First-principles data

| Compound | Theory | Remark | Gibbs free energy change on adsorption (harmonic) at 200 °C and 10 Pa [eV] | Gibbs free energy change on adsorption (harmonic) at 300 °C and 10 Pa [eV] | Gibbs free energy change on adsorption (harmonic) at 400 °C and 10 Pa [eV] |
|---|---|---|---|---|---|
| Rh(100) with adsorbed cyclo-C(CHCH3)CHCHCHCH | RPBE//rev-vdW-DF2 | the same calculation in rev-vdW-DF2 missed its lab check on binding energies | -0.66 | -0.36 | -0.06 |
| Ir(C2H4)2Cp adsorbed on Si-terminated IrSi(011) (axes b < a < c) | r2SCAN+rVV10//rev-vdW-DF2 | the same calculation in rev-vdW-DF2 missed its lab check on binding energies | -0.66 | -0.34 | -0.02 |
| ZrI3 on aluminum-terminated D0₂₃-structured ZrAl3(110) | RPBE//rev-vdW-DF2 | the same calculation in rev-vdW-DF2 missed its lab check on binding energies | -0.79 | -0.51 | -0.24 |
| [CH3][N]1[SiH]2[N]([CH3])[C]12[CH3] adsorbed on Ni(111) | r2SCAN+rVV10//rev-vdW-DF2 | the same calculation in rev-vdW-DF2 missed its lab check on binding energies; some starts fell apart, so it may be short-lived | -2.52 | -2.24 | -1.97 |